crystal & symmetry & case & functional & remark & formation energy per atom [eV/atom] \\
\hline
hafnium diselenide & Pa-3 & - & optB88-vdW & - & -1.09 \\
PdPtTe2Se2 & P2/m & - & r2SCAN & doubtful: it includes the strain energy of another functional's geometry & -0.34 \\
ordered Si2.5Ge0.5C2 & R3m & - & PBE & - & -0.02 \\
In5GaN3As3 & Cm & - & PBEsol & - & -0.01 \\
InAlNAs & R3m & - & MACE-MPA-0 (machine-learned potential) & - & -0.31 \\
Cu2NiBi & Fm-3m & - & SevenNet-l3i5 (machine-learned potential) & - & 0.30 \\
MgZnHgTe3 & C2221 & - & LDA & doubtful: it includes the strain energy of another functional's geometry & -0.44 \\
Cd3Se2Te & Imm2 & - & PBEsol & - & -0.49 \\
HfCr2 & P63/mmc & - & WC & - & -0.09 \\
YInGa2N4 & I-4 & - & PET-OMat-S+D3(BJ) (machine-learned potential) & - & -0.66 \\
Ca2SnPbO6 & P4/mmm & - & PBEsol & - & -1.85 \\
MgHg5S6 & P3m1 & - & PET-OMat-S (machine-learned potential) & - & -0.33 \\
Sn2S3Te & R-3m & - & LDA & doubtful: it includes the strain energy of another functional's geometry & -0.38 \\
ordered In0.125Al0.875N & P4/mmm & - & MS2 & doubtful: it includes the strain energy of another functional's geometry & -1.10 \\
Mg3ZnS4 & P3m1 & - & LDA & - & -1.35 \\
Au3In2 & P-3m1 & - & revPBE & doubtful: it includes the strain energy of another functional's geometry & -0.18 \\
Co2Ag3Cu11 & P3m1 & - & vdW-DF & doubtful: it includes the strain energy of another functional's geometry & 0.28 \\
ZrNbCN & P4/mmm & - & PBE & - & -1.13 \\
MgAg2SiS4 & I-4 & - & PBE+D3(BJ) & doubtful: it includes the strain energy of another functional's geometry & -0.72 \\
ordered In0.25Ga0.5Al0.25Sb & Pmm2 & - & PET-OMAD-S (machine-learned potential) & - & -0.10 \\
CrMnS2 & Imm2 & - & MACE-MPA-0 (machine-learned potential) & - & -0.50 \\
Hg4SnSe4Te & R3m & - & vdW-DF-C09 & - & -0.29 \\
GaAlNAs & R3m & - & rev-vdW-DF2 & - & -0.14 \\
Mg3Hg4S2Se5 & R3m & - & PBE & - & -0.64 \\
ordered ZrGeSe0.5S0.5 & P4mm & - & PET-OMAD-S (machine-learned potential) & - & -1.20 \\
SnReS2Te2 & P-6m2 & - & PBE+D3(BJ) & - & -0.13 \\
Co2Ag3Ru & P2/m & - & PET-OMat-S (machine-learned potential) & - & 0.45 \\
PbVGe2 & P4/mmm & - & PBEsol & - & 0.51 \\
CaMg4Sc & F-43m & - & MACE-MPA-0 (machine-learned potential) & - & -0.01 \\
BiSb3Se3Te3 & R3m & - & LDA & doubtful: it includes the strain energy of another functional's geometry & -0.21 \\
Ni6AlSn2 & P-62m & - & PBE & - & -0.18 \\
ordered Ga0.5Al0.5P & P3m1 & P3m1 site ordering, fraction of unlike pairs = 25% & PET-OMat-S (machine-learned potential) & - & -0.52 \\